First-principles data

[PBEsol, harmonic] rhombohedral K₄BeSb₂ (R-3m, no. 166), element: K: wavenumber of the softest Γ-point optical mode from DFT-PBEsol (negative when imaginary) = 28 1/cm, ω_max(Γ) (PBEsol, no NAC) = 711 1/cm, min ωph(q) over cell-doubling q (PBEsol, < 0 if imaginary) = 13 1/cm, most negative imaginary-mode wavenumber calculated with the PBEsol functional (0 if none) = 0 1/cm, PBEsol highest phonon frequency ω_max = 721 1/cm, ⟨ωph⟩ from PBEsol = 130 1/cm